| compound | space group | case | method | D(E) averaged from about 0.2 eV below to about 0.2 eV above EF [states/eV per atom] | strain energy per atom [meV per atom] | stress in shear [GPa] |
|---|---|---|---|---|---|---|
| A15 trivanadium silicide | No. 223 | +1.5% shear strain between [110] and [001] | r²SCAN | 1.422 | 0.445 | 0.921 |